| formula | space group | functional | ρ$_{calc}$ [g/cm3] | average nearest-neighbor distance [angstrom] | lattice constant a [angstrom] | unit cell dimension c [angstrom] | average distance from the Ba site to its 12 nearest neighbors [angstrom] |
|---|---|---|---|---|---|---|---|
| Ba2FeSnO6 | P4/mmm, tetragonal | PBEsol | 6.902 | 2.127 | 4.054 | 7.979 | 2.852 |